First-principles data

With optB86b-vdW, we obtain for CdI2-type Se₂Sn a calculated energy gap of a single layer in vacuum of 0.71 eV.